When Si grain-boundary diffusion in the (11-21)[1-100] symmetric tilt GB of HCP Ru is calculated with DFT-PBEsol (remark: the same calculation in r2SCAN missed its lab check), the segregation energy from its most stable site in bulk Ru (negative if bound) is -0.77 eV.